First-principles data

RbLiHfO3 [Cmcm] by r2SCAN shifted to the HSE06 gap -> refractive index at 589 nm (along a) 1.89, refractive index at 589 nm (along b) 1.78, refractive index at 589 nm (along c) 1.83
CrZrVO6 [P42nm] by r2SCAN+U shifted to the HSE06 gap -> refractive index at 589 nm (across c) 2.96, refractive index at 589 nm (along c) 3.09